Calculated properties

| formula | symmetry | system | method | remark | result |
|---|---|---|---|---|---|
| Ga2Se3S2 | Cm, no. 8 | - | DFT (r2SCAN) | doubtful | hole effective mass m_h* harmonically averaged over directions 0.845 m_e |
| Nb2V2PdIn | Cmm2, no. 35 | ε_[010] = -0.8%, uniaxial | DFT (r2SCAN) | - | density of states within about 0.4 eV of the Fermi energy 0.754 states/eV per atom; strain energy per atom 0.841 meV atom⁻¹; applied uniaxial stress (σ > 0 for tension) -1.731 GPa |
| Lu2BiO2 | I4/mmm, no. 139 | 16 GPa | LAK | - | density of states within about 0.2 eV of the Fermi energy 0.100 states/eV per atom |
| Cs2CaPb2Te4 | C2/m, no. 12 | - | hybrid DFT (HSE06) | - | calculated band gap 1.35 eV |